Calculations on an O vacancy with added NH near the GeO₂/Ge(001) interface (0.4 Å from interface 1 on the amorphous GeO₂ side) with HSE06 (remark: one site in one model; not checked against measurements) yield a binding energy of NH at the defect relative to a free NH radical (positive if bound), same charge 0 before and after of 4.73 eV, an energy released on binding a free NH radical, EF at the VBM of Ge of 4.73 eV, a binding energy (positive if bound) relative to a free NH radical, Fermi level at mid-gap of Ge of 4.73 eV and a binding energy (positive if bound) relative to a free NH radical, Fermi level at the CBM of Ge of 4.73 eV.